At the r2SCAN level, tetragonal Na2U2SiO8F2 (I41/amd, tetragonal) shows an electronic permittivity of 2.98, an ionic permittivity of 6.60, a refractive index of 1.73, a birefringence of 0.060, a reflectance below the gap of 0.071 and an electronic polarisability of 21.2 Å³ per formula unit.

According to r2SCAN, tetragonal CaCu2O2 (I41/amd, tetragonal) has an electronic permittivity of 6.05, an ionic permittivity of 16.1, a refractive index of 2.46, a birefringence of 0.116, a reflectance below the gap of 0.178 and an electronic polarisability of 9.77 Å³ per formula unit.